At the MACE-MPA-0 (machine-learned potential) level, InSn2 (I4/mmm) shows a cell volume per atom of 27.6 Å3/atom.
At the r2SCAN level, a (110)-oriented Mo4Nb5 surface (I4/mmm) (6.8 Å thick layer) shows a calculated band gap of 0.00 eV.
At the HSE06 level, a (110)-oriented AgSScSe2Sr surface (Cmcm) (3.8 Å thick layer) shows a mean distance to the closest neighbouring atom of 2.617 Å, a z_max − z_min of the slab's atomic positions of 3.890 Å and a separation of the closest pair of atoms of 2.566 Å.
At the r2SCAN level, the (110) surface of Pb2HgF6 (Immm) (10.0 Å film) shows an electron affinity χ of 3.75 eV.
According to HSE06, a (11-20)-oriented AsB2InP2 surface (P3m1) (3.5 Å thick layer) (remark: doubtful: it includes the strain energy of another functional's geometry) has a surface energy of 0.36 J m⁻².
According to r2SCAN, the Zn(Tl) defect (site 1 of 2) in Cl6RbScTl2 (R3) (12.5% Zn-doped) has a total spin magnetic moment of the cell of 0.997 Bohr magnetons and a highest spin magnetic moment among all atomic sites of 0.256 Bohr magnetons.
According to r2SCAN, tetragonal BaO2 has a calculated largest Eg near the Fermi energy of 2.692 eV and a calculated electronic gap between occupied and empty levels of 2.692 eV.
At the HSE06 level, the Bi(Sn) defect in Mg3Pd2RuSn3 (P-62m) (site fraction 1/9) shows a mean density of states in a window of roughly ±0.4 eV centred on EF of 0.326 states/eV per atom.
According to PBEsol, Al4Au8CaSr3 (Imm2) has a mean density of states in a window of roughly ±0.4 eV centred on EF of 0.442 states/eV per atom and a CaAu2Al–SrAu2Al mixing energy (P63/mmc endmembers as reference) of 9.379 meV per atom.
According to rev-vdW-DF2, the neutral Te(Se) defect (site 3 of 4) in SSe4TeZr3 (P3m1) (36 atoms per supercell) has a mean density of states in a window of roughly ±0.4 eV centred on EF of 0.179 states/eV per atom.
At the r²SCAN+D3(BJ) level, Hf3SeTe7Zr (Cm) shows a cell parameter a of 15.07 Å, a b of 3.956 Å, a c-axis lattice parameter of 13.67 Å, a crystal density of 7.308 g/cm³, a mean distance to the closest neighbouring atom of 2.824 Å and a lattice angle β of the conventional cell of 117.0 °.
At the optB88-vdW level, BCrF6Tl (P1) shows a highest spin magnetic moment among all atomic sites of 3.600 Bohr magnetons.
At the PBEsol level, a (10-10)-oriented AlLa3Pd6Zn2 surface (P-3m1) (9.8 Å thick layer) shows a surface energy of 1.17 J m⁻².
At the HSE06 level, the neutral V(Zn) defect in AgZn2Zr3 (P4/mmm) (24-atom cell, μi = μi(pure element)) (remark: doubtful: it includes the strain energy of another functional's geometry) shows an E_form of 1.98 eV.
According to HLE17, C substituting for O in Ni2SiO4 (Fd-3m) (12.5% C) has a total spin magnetic moment of the cell of 5.99 Bohr magnetons and a highest spin magnetic moment among all atomic sites of 1.609 Bohr magnetons.
According to PBEsol, AlCoIr2Y2 (C2/m) has a cell volume per atom of 16.8 Å3/atom.